Computed values

thermal atomic layer deposition of Rh on Rh(111) using [RhCl(PF3)2]2 and H2O, doses: 10 Pa for 2 s then 100 Pa for 10 s, with 5 s purges / a mean-field microkinetic model on rev-vdW-DF2 (worse than guessing on published processes) (remark: this model missed its lab check; unlimited, CVD-like growth from an endless supply of gas, with solid RhO2 favoured) / net Rh deposition per ALD cycle at 400 °C: 0.30 atoms/nm²
thermal ALD of RhSi on Si-terminated MnP-type RhSi(011) (axes b < a < c) from Rh(CH2CHCH2)(CO)2, then SiCl4, then H2, doses: 10 Pa for 2 s then 100 Pa for 10 s then 100 Pa for 10 s, with 5 s purges / a mean-field microkinetic model on optB88-vdW//rev-vdW-DF2 (worse than guessing on published processes) (remark: this model missed its lab check; growth from the precursor alone may be false; the model has no sink for the precursor's carbon, so any that stays limits growth; self-limited growth, off the film's composition) / net Rh deposition per ALD cycle at 200 °C: 2.9 atoms/nm² / net Si deposition per ALD cycle at 200 °C: 0.00 atoms/nm² / net Rh deposition per ALD cycle at 300 °C: 9.7 atoms/nm² / net Si deposition per ALD cycle at 300 °C: 0.11 atoms/nm²